When trigonal Y$_4$ZrSi$_3$ (yttrium zirconium silicide) (space group P$\bar{3}$1m, trigonal) is calculated with r2SCAN, from the Fermi surface, the mean plasma frequency is 2.08 eV. When tetragonal BeCdSn$_2$As$_4$ (beryllium cadmium tin arsenide) (space group I$\bar{4}$, tetragonal) is calculated with r2SCAN+rVV10, the net moment is 0.00 μB/atom. When Ba2ZnGe2O7 (space group P-421m) is calculated with phonons at Γ and the response to a field (r2SCAN), the static permittivity, as AMSET was given it is 9.0 and the polar phonon's effective energy is 45 meV. When orthorhombic Fe$_3$Co$_5$ intermetallic (space group Cmmm, orthorhombic) (u: 0.5, j: 0.1, double counting: fixed, bands: r2scan, kelvin: 600) is calculated with r2SCAN+DMFT at 600 K with U = 0.5 eV, J = 0.1 eV and a fixed double counting (remark: with mostly assumed scattering), the paramagnet's electronic thermal conductivity at 600 K by DMFT is 76.2 W/(m K). When Cu2GeS3 (space group Cmc21) (temperature: 300) is calculated with DFT-r2SCAN, the lattice thermal conductivity along c at 300 K by the Boltzmann equation in r2SCAN is 6.74 W/(m K). As measured, Cu2GeS3 (phase not stated) has a thermal conductivity of 1.2 W/(m K) (300 K, with excess Ge). We ran r2SCAN+rVV10 on the (103) facet of tetragonal Fe$_2$GeSi (space group P4/mmm, tetragonal) (NSP calculation) and found that its surface energy is 1.94 J/m2. When WO2F (space group C2/c) (temperature: 300, grain: 50, mass of: F, mass: 1.0) is calculated with Boltzmann equation in r2SCAN+U, with F's mass set to 1 (remark: without scattering by spins), the lattice thermal conductivity along b at 300 K by the Boltzmann equation in r2SCAN+U, with one element's mass changed is 20.03 W/(m K), the lattice thermal conductivity along c at 300 K by the Boltzmann equation in r2SCAN+U, with one element's mass changed is 20.68 W/(m K) and the mean lattice thermal conductivity in grains of 50 nm at 300 K by the Boltzmann equation in r2SCAN+U, with one element's mass changed is 13.82 W/(m K). We ran DFT-r2SCAN on the (103) facet of tetragonal Y$_2$CoIn$_8$ intermetallic (space group P4/mmm, tetragonal) and found that its surface energy is 0.95 J/m2. When In3VO6 (space group Ia-3) (temperature: 300) is calculated with Boltzmann equation in r2SCAN+U, the mean width of the phonons, as a share of their frequency, in r2SCAN+U at 300 K is 4.9 % and the share of the lattice thermal conductivity that is tunnelling between modes in r2SCAN+U at 300 K is 43.1 %. We ran r2SCAN+U, with HSE06's ε∞ on Nb4VO12 (space group P1) and found that its largest coupling of a longitudinal thickness vibration is 20.3 %, its largest longitudinal piezoelectric voltage coefficient is 64.8 mV m/N, its largest harvesting figure e31,f²/ε is 14.1 GPa and its largest coupling of a shear thickness vibration is 23.5 %. We ran DFT-r2SCAN on Nb3GaSi (space group Cmmm) and found that its bulk modulus is 191 GPa. We ran DFT-r2SCAN on orthorhombic HoY$_7$O$_{12}$ (holmium yttrium oxide) (space group I2$_1$2$_1$2$_1$, orthorhombic) and found that its energy of formation is -3.88 eV/atom. We ran strained cells' stresses (r2SCAN+U) on Mg2Mo3O8 (space group P63mc) and found that its longitudinal modulus, as AMSET was given it is 291 GPa. We ran DFT-r2SCAN on tetragonal Hf$_2$Pd$_2$In intermetallic (space group P4/mbm, tetragonal) and found that its density is 12.06 g/cm³, its energy above competing phases is 9 meV/atom, its cohesive energy is 5.38 eV/atom and its states at Fermi level is 0.47 per eV per atom. We ran Boltzmann equation in r2SCAN on orthorhombic ZnPt$_3$O$_6$ (zinc platinum oxide) (space group Cmmm, orthorhombic) and found that its share of the lattice thermal conductivity that is tunnelling between modes at 300 K by the Boltzmann equation in r2SCAN is 1.00 %, its ratio of the best direction's lattice thermal conductivity to the worst's at 300 K by the Boltzmann equation in r2SCAN is 1.67, its lattice thermal conductivity in r2SCAN at 300 K in the worst direction is 16.53 W/(m K), its mean width of the phonons, as a share of their frequency, at 300 K by the Boltzmann equation in r2SCAN is 1.20 % and its mean lattice thermal conductivity at 300 K by the Boltzmann equation in r2SCAN is 21.98 W/(m K). We ran DFT-r2SCAN on CuAlTe2 (space group I-42d) (temperature: 300) and found that its lattice thermal conductivity in its best direction at 300 K by the Boltzmann equation in r2SCAN is 9.91 W/(m K), its mean lattice thermal conductivity with one isotope of each element at 300 K by the Boltzmann equation in r2SCAN is 10.08 W/(m K), its share of the heat-carrying phonons' scattering that is by four-phonon collisions at 300 K by the Boltzmann equation in r2SCAN is 15.6 %, its free path beyond which half of the heat is carried at 300 K by the Boltzmann equation in r2SCAN is 148.3 nm, its lattice thermal conductivity along a at 300 K by the Boltzmann equation in r2SCAN is 9.91 W/(m K) and its lattice thermal conductivity along b at 300 K by the Boltzmann equation in r2SCAN is 9.91 W/(m K). Experimentally, it has a thermal conductivity of 0.032 W/(cm K) (chalcopyrite). When orthorhombic MgCd$_2$Te$_3$ (magnesium cadmium telluride) (space group Imm2, orthorhombic) is calculated with DD-RSH-CAM with spin-orbit coupling, the computed band gap is 2.33 eV. When Zr3SiO8 (space group I-42m) is calculated with DFT-r2SCAN, the computed band gap is 4.53 eV. We ran Boltzmann equation in the hybrid HSE06 on SrGe2O5 (space group Pbam) and found that its share of the lattice thermal conductivity that is tunnelling between modes at 300 K by the Boltzmann equation in HSE06 is 5.78 %, its ratio of the best direction's lattice thermal conductivity to the worst's at 300 K by the Boltzmann equation in HSE06 is 1.54, its lattice thermal conductivity in its worst direction at 300 K by the Boltzmann equation in HSE06 is 7.56 W/(m K), its mean width of the phonons, as a share of their frequency, at 300 K by the Boltzmann equation in HSE06 is 1.46 % and its mean lattice thermal conductivity in HSE06 at 300 K is 9.25 W/(m K). When Ti3SnO8 (space group P2) is calculated with r2SCAN+rVV10, the energy of formation is -3.01 eV/atom. We ran r2SCAN+rVV10 on rhombohedral GaVF$_6$ (gallium vanadium fluoride) (space group R$\bar{3}$, rhombohedral) (remark: the magnetic order is undecided) and found that its net moment is 0.25 μB/atom. We ran r2SCAN with the coupling to phonons on trigonal Sc$_2$TiN$_3$ (scandium titanium nitride) (space group P$\bar{3}$m1, trigonal) (spin-orbit: if heavy) and found that its Sommerfeld coefficient γ in r2SCAN, with any correction for spin-orbit coupling is 4.16 mJ/(mol K²). We ran DFT-HSE06 on hexagonal Ba$_3$SbBO$_3$ (space group P6$_3$/mmc, hexagonal) (temperature: 300) and found that its lattice thermal conductivity in its best direction at 300 K by the Boltzmann equation in HSE06 is 1.66 W/(m K), its mean lattice thermal conductivity with one isotope of each element at 300 K by the Boltzmann equation in HSE06 is 1.62 W/(m K), its share of the heat-carrying phonons' scattering that is by four-phonon collisions at 300 K by the Boltzmann equation in HSE06 is 9.9 %, its free path beyond which half of the heat is carried at 300 K by the Boltzmann equation in HSE06 is 25.8 nm, its lattice thermal conductivity along a at 300 K by the Boltzmann equation in HSE06 is 1.66 W/(m K) and its lattice thermal conductivity along b at 300 K by the Boltzmann equation in HSE06 is 1.66 W/(m K). When cubic sodium tungstate (Na$_2$WO$_4$) (space group Fd$\bar{3}$m, cubic) is calculated with r2SCAN, on the structure from r2SCANh, the electronic permittivity in r2SCAN is 2.73.